First-principles data

With RPBE//rev-vdW-DF2, we obtain for Si$_3$H$_8$* → SiH$_3$SiH$_2$SiH$_2$* + H* on Si-terminated C54-TiSi$_2$(111) with 5.9 I/nm² preadsorbed (1.36 nm² of surface per periodic cell) (remark: the layer has a lower arrangement that the search missed; the layer rearranges into a higher form than its reference, and a lower one may exist; any barrier to entering the layer is left out) a transition-state energy relative to the gas-phase reactant of 1.56 eV.
Calculations on the aqueous oxidation of the Ge-Si bond of Ge(OH)-Si at a corner of a ten-atom cage cut from silicon and capped with H, as on a (111) face, with Si elsewhere (a cluster model of SiGe) by peracetic acid (3 additional explicit water molecules, 1 M etchant, stepwise oxidation) with LC-ωPBE-D3(BJ)/SMD//B3LYP-D4 (remark: this method missed its lab check; ωB97M-V's barriers for Ge and SiGe are far above those from measured etch rates) yield a Δ‡G at 25 °C (greatest increase from the reactants or any preceding local minimum) of 98.9 kJ mol⁻¹ and a log10 k (Eyring, per bond, k in s⁻¹, 25 °C, 1 M etchant) of -4.5.
With RPBE//rev-vdW-DF2, we obtain for dissociation of adsorbed NiHCl into NiCl* and H* on Al-terminated NiAl(100) (remark: this method puts whole depositions too far uphill) an energy change of the surface reaction, each species adsorbed on its own of 0.15 eV.
Calculations on an O atom (bonded to 1 Ga and 2 Zn; 2.57 Å from the defect) at an O vacancy (charge +2; the missing O was bonded to 2 Ga and 2 Zn; nearest metals Zn at 2.1 Å, Ga at 2.5 Å, Ga at 2.6 Å, Ga at 2.6 Å and Zn at 2.7 Å) in amorphous Ga-Zn oxide (Ga:Zn = 1:2) with HSE06 on r2SCAN geometries (remark: such values missed their lab check; a learned potential made the glass) yield a ¹⁷O quadrupole coupling constant (C_Q) of 5.32 MHz.
With DD-r2SCAN, we obtain for Sn on Ga's site next to interstitial F in InGaZnO4 (P2/m) (with its cations ordered, net spin 1 μB at charge +1 and 0 μB at charge 0) (remark: one vibration describes it poorly; such values missed their lab check) a ħΩ (charge +1, +1/0 configuration coordinate) of 21 meV, a HR factor, q = 0, starting at the q = +1 geometry of 66, a ħΩ (charge 0, +1/0 configuration coordinate) of 27 meV and a photoluminescence linewidth at 0 K for recombination of a conduction-band electron with the defect in charge state +1 of 0.55 eV.
Calculations on the band of the in-plane vibration of H bonded to three Mo (mixed with the up-and-down vibration of H bonded to three Mo; the higher in wavenumber of 2 such; one mode per cell) at the reacting site after the step H2O → OH* + H* (H2O dissociates at a bond to H) on Mo(110) with a (2×1) half-layer of O in threefold hollows (cell covering 1.1 square nanometres) with DFT-PBEsol (remark: such values missed their lab check in r2SCAN+rVV10; the product may have lower forms) yield a vibrational frequency in the harmonic approximation of 868 1/cm.
With DFT-HSE06, we obtain for interstitial H near the interface of HfO2 on Si(001) (0.6 Å into the amorphous HfO2 from interface 2, the lower (001) face of Si against HfO2, bonded to 1 O at charge +1, bonded to 1 Si at charge -1) (remark: one site in one model; shallow levels aren't counted) a stable charge state q for E$_F$ = E$_V$ (Si) of 1 e and a stable charge state with the Fermi level at the conduction band minimum of Si of -1 e.
Calculations on an additional rhodium atom in the amorphous GeSe matrix (for q = +3, averaged over cells with only the lowest-energy site of each counted) with DFT-r2SCAN (remark: this method missed its lab check; a learned potential made the glass) yield a nearest-neighbour distance from Rh of 2.35 Å.
Calculations on the product complex of the gas-phase ligand exchange MoH(O)2Cl + SiH4 → MoH2(O)2 + SiH3Cl (singlet) with ωB97X-D3(BJ) yield a distance between the Mo and Cl atoms whose bond is broken in the reaction of 2.66 Å, a bond order (Mayer) of the Mo–Cl bond broken on going from reactants to products of 0.39, a distance between the Si and H atoms whose bond is broken in the reaction of 2.57 Å, a bond order (Mayer) of the Si–H bond broken on going from reactants to products of 0.04, a molybdenum–hydrogen distance for the bond that the reaction forms of 1.72 Å and a Mayer bond order (MBO) of the Mo–H bond created during the reaction of 0.88.
With DFT-r2SCAN, we obtain for nitrogen substituting for oxygen paired with zinc substituting for tin in rutile SnO$_2$ (charge +2, C1 symmetry, local vibrational mode: the highest of 2 found about its light atoms) (remark: its lab check passed, but had no case like this) a ν$_{harm}$(¹⁵N) − ν$_{harm}$(¹⁴N) for isotopic substitution of the defect N of -18.9 1/cm and a ¹⁶O → ¹⁸O isotope shift of the harmonic frequency for an O atom 1.36 Å from the defect N atom of -17.1 1/cm.
Calculations on osmium substituting for silicon in β-Si$_3$N$_4$ (charge +1, spin 1/2, about Cs symmetry, nucleus: N with 2 Si at 1.74 to 1.76 Å and 1 Os at 1.84 Å, 1.84 Å from the atom with the most spin) with DD-PBE0 on HSE06 geometries yield an isotropic part of the nitrogen-14 hyperfine tensor of -1.66 MHz, a dipolar hyperfine coupling T of ¹⁴N (A∥ = A$_{iso}$ + 2T) of 0.72 MHz, an e²Qq/h (¹⁴N) of 1.28 MHz and an atomic spin population (Voronoi partitioning) of 0.007 electrons.
Calculations on H$_3$PO$_4$-mediated Ge–O bond cleavage in Ge(GeH$_3$)$_3$–OGeH$_3$ in water, a cluster model of germanium's native oxide (microsolvated by 3 extra waters, 1 mol/L etchant, associative route) with ωB97M-V/SMD//B3LYP-D4 (remark: this method missed its lab check; no saddle was found, so a constrained structure stands in for it) yield a ΔE$_{elec}$ of the Ge–O bond-breaking transition state TS2 vs. separated reactants of -38.7 kJ mol⁻¹.
With DFT-PBEsol, we obtain for the A step (close-packed, with a square microfacet) on the Ti-ended (111) surface of TiN (Fm-3m) (unreconstructed, one layer high, from the vicinal (113) surface with terraces 4.3 Å wide, lowest-energy edge termination in PBEsol at midway chemical potentials, whose least coordinated atom is N with 3 neighbours, with 1.3 more N atoms per period than the crystal and its terraces would have, for the N atom with 5 neighbours within 2.53 Å) a displacement u$_⊥$ from the bulk lattice site (normal to the vicinal plane, positive outwards) of -0.03 Å and a mean bond-length relaxation (d − d$_{bulk}$)/d$_{bulk}$ of -0.4 %.
Calculations on the band of the antisymmetric Ge-B stretch of BH2 bonded to two Ge (mixed with the motion of the slab's own bonds; one mode per cell) at the reacting site after the step B2H6(g) → BH3* + BH3(g) (at two bonded surface atoms (bare Ge and bare Ge)) on otherwise H-saturated Ge(110) surface (cell covering 1.4 square nanometres) with r2SCAN+rVV10 (remark: not checked against measurements; the product may have lower forms) yield an I$_{IR}$ per cell (E ⊥ surface) of 0.7 km/mol.
Calculations on the band of the C-B stretch of BH2 bonded to C and Si (mixed with the Si-C stretch of C bonded to B and three Si; one mode per cell) at the reacting site after the step BH3(g) → BH2* + H* (at the two atoms of one dimer (bare Si and bare C)) on clean Si(001)-(2×1) surface (cell covering 2.4 square nanometres) with r2SCAN+rVV10 (remark: not checked against measurements; the product may have lower forms) yield an I$_{IR}$ per cell (E ⊥ surface) of 12 km/mol.
With DFT-r2SCAN, we obtain for an O atom (bonded to 1 In and 2 Ga; 3.48 Å from the defect) at an O vacancy (charge +2; the missing O was bonded to 2 In and 1 Ga; nearest metals In at 1.6 Å, Ga at 2.6 Å, In at 2.6 Å, Ga at 3.1 Å and Ga at 3.6 Å) in amorphous In-Ga-O with In:Ga = 1:2 (remark: not checked against measurements; a learned potential made the glass; includes a lasting rearrangement of the glass; without the cell's charged background, about 0.2 eV higher per unit of positive charge; with the core hole its sign may differ) an initial-state chemical shift of the O 1s binding energy from its mean in the defect-free film of -0.07 eV and a defect-induced initial-state shift in the O 1s binding energy of the same atom of -0.29 eV.
With r2SCAN + harmonic transition-state theory, we obtain for an O vacancy near the interface of HfO2 on GaN(0001) (0.8 Å into the amorphous HfO2 from interface 1, the Ga face, (0001), of GaN against HfO2, total charge +1, reaction: H in the O vacancy → the vacancy + H on a nearby anion) (remark: one path at one site in one model; only H's modes are counted; no tunnelling; not checked against measurements) a hydrogen/deuterium rate ratio of the forward reaction at 125 °C of 1.7 and a hydrogen/deuterium rate ratio of the forward reaction at 400 °C of 1.5.
Calculations on a Cl atom (bonded to Ti; one of 2 alike) of intact adsorbed TiCl4 on ($\bar{1}$11)-oriented monoclinic ZrO$_2$ after surface hydroxylation (4.5 × 10¹⁴ OH/cm² in bridging sites) (adsorption density 0.75 nm⁻²) with HSE06 ΔSCF on r2SCAN+rVV10 geometries (remark: its lab check passed, but had no case like this; a bond of the surface opens) yield a Cl 2p3/2 core-level binding energy (CLBE, from the surface's pre-adsorption vacuum level, aligned to one measured peak) of 202.90 eV.
Calculations on a surface Ir atom (bonded to 9 Ir, and to C of the adsorbate; 1.1 Å below the adsorbate-free surface's top heavy atom) beside reacted Co(CO)3(NO) (split into C2CoNO3 (on Ir) and CO (on Ir and O)) on Ir(111)-(2×2) with 0.25 ML of O in fcc sites (adsorption density 0.98 nm⁻²) with r2SCAN ΔSCF on r2SCAN+rVV10 geometries (remark: its lab check passed, but had no case like this; other products may be lower) yield an E$_B$(Ir 4f7/2) (E$_F$ = 0, calibrated to one experimental line) of 60.75 eV, an Ir 4f7/2 relative binding energy (substrate line set to zero) of -0.06 eV, an Ir 4f7/2 initial-state shift vs. the substrate line of -0.27 eV and a screening component of the substrate-referenced iridium 4f7/2 binding-energy shift of 0.21 eV.
Calculations on phosphorus hopping between interstitial positions in Ta$_2$N (P$\bar{3}$1m) (at the energy minimum P displaces one N atom and sits on its lattice site) with DFT-r2SCAN (remark: not checked against measurements; the lowest interstitial has a host atom off its site, which may take a high barrier to reach; in the undisturbed crystal it would dissolve less, bind to vacancies more strongly and perhaps move faster; reaching this path from the most stable site may cost more) yield an activation energy for migration in the (001) plane neglecting zero-point energy of 2.63 eV and a (001) in-plane migration barrier with zero-point correction of 2.60 eV.
Calculations on a Cl atom (bonded to Nb, and to 2 Ru of the surface) of intact adsorbed NbCl5 on Ru(0001), with a quarter layer of O in hcp hollows (2×2) (coverage 0.99 per nm²) with RPBE ΔSCF on r2SCAN+rVV10 geometries (remark: its lab check passed, but had no case like this) yield an E$_B$(Cl 2p3/2) (E$_F$ = 0, calibrated to one experimental line) of 198.79 eV.
With optB88-vdW//rev-vdW-DF2, we obtain for Hf(CH3NCH2)(N(CH3)2)2Cp adsorbed on Hf/N-terminated HfN(100) (remark: the same calculation in rev-vdW-DF2 missed its lab check; some starts fell apart, so it may be short-lived) a formation energy (reference phases: Hf(s), CH$_4$(g), NH$_3$(g), H$_2$(g)) of 5.62 eV.
Calculations on interstitial B in zinc-blende GaP (F-43m) (charge +1) with DFT-HSE06 (remark: from a small supercell, whose images affect the defect strongly) yield a smallest eigenvalue of the on-site force-constant matrix of B of 5.6 eV/Å², an on-site force constant of B along the intermediate principal axis of 19.2 eV/Å² and a largest eigenvalue of the on-site force-constant matrix of B of 25.2 eV/Å².
Calculations on one additional S atom incorporated in an amorphous TaN matrix (single model, transition state limiting the easiest long-range path, neighbours N (1.61 Å), Ta (2.33 Å), Ta (2.34 Å), Ta (2.80 Å), ZPE not included) with DFT-r2SCAN (remark: not checked against measurements; the glass itself settled at a saddle, which makes this unsure; one hop may have a higher saddle; for H in metallic glasses such barriers are mostly above the measured ones; a learned potential made the glass) yield an energy barrier to permeation per permeating atom measured from gas-phase S$_2$ (S = 1) of 3.69 eV.
Calculations on H interstitial in amorphous In-Nb-O (In:Nb = 5:1) (mean value over the sites) with DD-PBE0 (remark: a learned potential made the glass; not checked against measurements; leaves out levels buried in the valence band, so may be too shallow; some of its traps are shallow in r2SCAN, and may ionise in a larger cell) yield a filled KS level relative to the conduction band edge, charge state -1, as a hydroxyl next to two trapped electrons of -1.91 eV.
Calculations on Li-doped wurtzite ZnO with 4.17% cation substitution and compensating O vacancies on 2.08% of O sites (zero stress, single Zn$_{46}$Li$_2$O$_{47}$ SQS, homogeneous polarization switching via the nonpolar h-BN-like phase) with HSE06 on r2SCAN+rVV10 geometries yield a theoretical energy band gap (at the transition state) of 2.55 eV.
Calculations on an extra Sn atom in amorphous Zr2Al2O7 (mean over cells' lowest sites) with PBEsol on r2SCAN geometries (remark: not checked against measurements; a learned potential made the glass; charge or spin leaves the guest in some cells; a charge between them is left out, as it didn't stay on the guest) yield a (0/+2) defect level above the top of the valence band of 2.81 eV.
Calculations on fluorine hopping between interstitial positions in ZrC (Fm$\bar{3}$m) (resting configuration: F substitutes for C and expels it, in 1 bar HF + 1 bar H$_2$, ideal dilute solution without compound formation) with PBEsol + harmonic transition-state theory on rescaled r2SCAN geometries and vibrations (remark: not checked against measurements; reaching this path from the most stable site may cost more) yield a common logarithm of the permeability coefficient in atoms per metre per second at 100 °C of -55.9, a common logarithm of the permeability coefficient in atoms per metre per second at 400 °C of -23.0 and a common logarithm of the permeability coefficient in atoms per metre per second at 800 °C of -7.7.
With r2SCAN on HSE06 geometries, we obtain for potassium substituting for gallium in GaN (charge +1, spin 3/2, about Cs symmetry, nucleus: Ga with 4 N at 1.95 Å, 2.79 Å from the atom with the most spin) (remark: a state with opposed spins is lower; the ground state is unsure) a ⁶⁹Ga quadrupole coupling constant of -1.07 MHz and an atomic spin population (Voronoi partitioning) of -0.004 electrons.
Calculations on Si-O bond breaking by acid hydrolysis (H$_3$O⁺, aqueous) in the Si(OSiH$_3$)F$_2$-OSiH$_3$ cluster model of SiO$_2$ (no extra explicit H2O, [etchant] = 1 M, associative mechanism) with LC-ωPBE-D3(BJ)/SMD//B3LYP-D4 (remark: this method missed its lab check; the change with temperature is unreliable; with so few waters the barrier may be far off) yield a log10 k (Eyring, per bond, k in s⁻¹, 80 °C, 1 M etchant) of -3.9 and a log10 k (Eyring, per bond, k in s⁻¹, 160 °C, 1 M etchant) of -1.9.
Calculations on O vacancy with added N near the amorphous HfO$_2$/amorphous InGa$_3$Zn$_2$O$_8$ interface (at a depth of 0.2 Å in amorphous HfO$_2$ from interface 1) with TASK (remark: one site in one model; shallow levels aren't counted; includes a wider rearrangement of the stack; a more oxidized form may be more stable) yield a preferred charge state for a Fermi level at the valence band top of amorphous InGa$_3$Zn$_2$O$_8$ of 5 e.
Calculations on the gas-phase reaction RuF5 + HCl → RuClF4 + HF with ωB97X-D3(BJ) yield an entropy of activation ΔS‡ at 298 K and 1 bar for the quartet path, measured from the separated reactants of -148.6 J/(mol K) and a ZPE(TS) − ZPE(reactants), quartet path, reactants at infinite separation of 1.9 kJ mol⁻¹.